Computed values

AlPd2Ga (Cmcm, orthorhombic) by LDA (VWN) → density of states within about 0.2 eV of the Fermi level 0.347 states/eV per atom
HfZr2O6 (P-31m, trigonal) by r2SCAN → calculated smallest direct gap 4.189 eV